tetragonal ordered Mg0.5Cd0.5Zn2Rh4Si [I4/mmm, tetragonal], shear strain of +1.5% between the [001] and [100] directions
functional: HSE06
calculated band gap Eg: 0.00 eV

RbYIn2I6 [R3]
functional: r2SCAN
orientationally averaged effective hole mass (harmonic average): 0.801 m_e

rhombohedral CoRuGe2Si2 [R-3m, rhombohedral]
functional: WC
remark: doubtful: it includes the strain energy of another functional's geometry
formation energy per atom: -0.25 eV/atom

cubic Ir2TiGe [Fm-3m, cubic]
functional: vdW-DF2
V/N: 16.4 Å3/atom

tetragonal Mo3Co5 [P4/mmm, tetragonal]
functional: LAK
remark: not the ground state
spin polarization around the Fermi energy: -16.19 %
largest on-site spin moment: 1.844 μ_B

monoclinic B2SbAs [Cm, monoclinic], +2% uniaxial deformation along [100]
functional: PBEsol
orientationally averaged effective hole mass (harmonic average): 0.292 m_e
ΔE vs. the undeformed cell: 4.605 meV per atom
applied uniaxial stress (σ > 0 for tension): 4.693 GPa

orthorhombic CoPd4RuSi3 [Amm2, orthorhombic]
functional: PBEsol
calculated density: 9.304 g/cm^3
average nearest-neighbour interatomic distance: 2.343 Å
a-axis lattice constant: 3.679 Å
b lattice parameter: 10.67 Å
unit cell dimension c: 6.090 Å
mean bond length between the Co site and its 4 nearest neighbours: 2.295 Å

MgAu2SiTe4 [I-42m]
functional: r2SCAN
V/N: 30.5 Å3/atom